Sb diffusion within the Σ5 symmetric tilt grain boundary with (310) boundary plane and [001] tilt axis in fcc Rh / GGA-PBEsol (remark: the same calculation in r2SCAN missed its lab check) / Q along [1-30] (formation + migration) 1.86 eV
Nb diffusion along the (10-12)[1-210] symmetric tilt grain boundary in hcp Ru / RPBE (remark: the same calculation in r2SCAN missed its lab check) / Q along [1-210] (formation + migration) 3.64 eV / Q along [10-1-1] (formation + migration) 4.20 eV / activation energy in the easiest direction minus the bulk value -1.08 eV / minimum Qgb plus segregation energy, relative to lattice diffusion -1.61 eV